formula  symmetry  case  method  result
Fe3 Ni1 Pt2(100) surface  C2/m, monoclinic  t_film = 19.2 Å  GAM  electronic density of states near the Fermi level (within about 0.2 eV) 0.761 states/eV per atom; spin polarisation in the vicinity of the Fermi level -63.52 %; largest on-site spin moment 3.068 Bohr magnetons
As1 Sc4 Te3(100) surface  I4/mmm, tetragonal  t_film = 11.4 Å  r²SCAN  electronic density of states near the Fermi level (within about 0.2 eV) 0.734 states/eV per atom
In2 Sc1 Zn1(001) surface  Cmcm, orthorhombic  t_film = 12.4 Å  mBEEF  electronic density of states near the Fermi level (within about 0.2 eV) 0.697 states/eV per atom
Al4 Ni1 Pt1 Ru2(110) surface  P4mm, tetragonal  t_film = 10.6 Å  r²SCAN  electronic density of states near the Fermi level (within about 0.2 eV) 0.482 states/eV per atom
Ca1 In2 Ni2(100) surface  I4/mmm, tetragonal  t_film = 8.6 Å  PBEsol  electronic density of states near the Fermi level (within about 0.2 eV) 0.671 states/eV per atom
Al1 C1 Cr1 Ta1  -  (10-10) slab, ~8 Å thick, indexed on the ordered crystal's axes  r²SCAN  electronic density of states near the Fermi level (within about 0.2 eV) 0.563 states/eV per atom; spin polarisation in the vicinity of the Fermi level 9.15 %; largest on-site spin moment 2.910 Bohr magnetons
Au7 Pd5  -  (100) slab, ~13 Å slab cut parallel to {10-12} of the hexagonal parent structure, with Ag occupying the outermost Au sites  r²SCAN  electronic density of states near the Fermi level (within about 0.2 eV) 0.484 states/eV per atom
Al1 Ga2 Zr6  -  (10-10) slab, approximately 13 Å thick, indexed in the ordered unit cell, with Zn on the outermost Ga sites  PBEsol  electronic density of states near the Fermi level (within about 0.2 eV) 1.474 states/eV per atom